| Compound | Symmetry | Case | Method | Result |
|---|---|---|---|---|
| (11-20) FeNi2Pt2 surface | R3m | 9.3 Å thick film | PBEsol | N(E) within ~0.2 eV of E_F 1.290 states/eV per atom; degree of spin polarisation around E_F -60.06 %; max. atomic spin moment m_s 3.014 μB |
| (110) CoFeNi3 surface | I4mm | 6.9 Å thick film | PBEsol | N(E) within ~0.2 eV of E_F 1.330 states/eV per atom; degree of spin polarisation around E_F -74.06 %; max. atomic spin moment m_s 2.943 μB |
| (010) La3Ni2Si3 surface | Cmcm | 10.9 Å thick film | PBEsol | N(E) within ~0.2 eV of E_F 0.656 states/eV per atom |
| (010) MnO8Sb2V surface | Cmmm | 9.8 Å thick film | PBEsol | N(E) within ~0.2 eV of E_F 0.332 states/eV per atom; degree of spin polarisation around E_F 82.68 %; max. atomic spin moment m_s 3.751 μB |
| (110) AgAu2CuSn2 surface | Cmme | 10.6 Å thick film | vdW-DF-C09 | N(E) within ~0.2 eV of E_F 0.358 states/eV per atom |
| (001) Ba2NiO4 surface | I4/mmm | 12.9 Å thick film | r2SCAN+rVV10 | N(E) within ~0.2 eV of E_F 0.881 states/eV per atom |
| (001) RuV3 surface | Cmcm | 6.3 Å thick film | PBEsol | N(E) within ~0.2 eV of E_F 1.284 states/eV per atom |
| Y2PtTe | R3m | (11-20) surface, 12.4 Å film | HSE06 | N(E) within ~0.2 eV of E_F 0.261 states/eV per atom |
| Al6RhZn2 | P-62m | - | r2SCAN | N(E) within ~0.2 eV of E_F 0.298 states/eV per atom |
| (11-20) Au2Ga2SnSr surface | P-3m1 | 9.0 Å thick film | r2SCAN | N(E) within ~0.2 eV of E_F 0.387 states/eV per atom |
| (001) CuTa surface | P4/nmm | 15.1 Å thick film | r2SCAN | N(E) within ~0.2 eV of E_F 1.010 states/eV per atom |
| (110) Co3Sc2Zr surface | P4/mmm | 8.8 Å thick film | PBEsol | N(E) within ~0.2 eV of E_F 0.736 states/eV per atom; max. atomic spin moment m_s 0.000 μB |
| Au2Sn3 | R-3c | (10-11) surface, 8.8 Å film | HSEsol+SOC | N(E) within ~0.2 eV of E_F 0.343 states/eV per atom |
| MoTaV | - | (100) slab, around 8 Å in thickness, indices relative to the ordered structure's axes, outermost V exchanged for Nb | HSE06 | N(E) within ~0.2 eV of E_F 0.624 states/eV per atom |
| (110) C3Ta2W surface | I4/mmm | 8.8 Å thick film | r2SCAN | N(E) within ~0.2 eV of E_F 0.420 states/eV per atom |
| (10-11) indium(I) selenide surface | P-3m1 | 8.9 Å thick film | LDA | N(E) within ~0.2 eV of E_F 0.368 states/eV per atom |